formula  symmetry  system  functional  d_min(Nb–P), q = +2 [Å]  Nb dopant offset from the lattice site at q = +2 [Å]  d_min(Nb–P), q = +1 [Å]  Nb dopant offset from the lattice site at q = +1 [Å]  d_min(Nb–P), q = 0 [Å]  Nb dopant offset from the lattice site at q = 0 [Å]
InAl3P4  P-43m  Nb on In's site, an ordered alloy  HSE06  2.40  0.03  2.42  0.02  2.46  0.01